- a free-standing (-111) film of 6 cation layers cut from monoclinic (P21/c) Hf0.5Zr0.5O2, Hf and Zr in alternate planes, bare, doped with 2 Ga for Hf and 1 O vacancy per 44 Å² cell, dopants in the outermost cation layer: r²SCAN on r²SCAN+rVV10 geometries (remark: the same calculation in r2SCAN+rVV10 missed its lab check) Ga dopant segregation energy referenced to the mid-film position, negative for favorable segregation -0.784 eV per Ga